polar orthorhombic (Pca21) HfO2 with Ba on 6.25% of the cation sites and compensating vacancies on 3.12% of the O sites, (001)-oriented film, ε = -2% (biaxial), one Hf30Ba2O62 special quasirandom structure, monodomain, x1 along the long cell axis, x3 along P referenced to fluorite | r2SCAN+rVV10 (remark: not checked against measurements) | elastic constant C44 96 GPa | elastic constant C55 95 GPa | elastic constant C66 129 GPa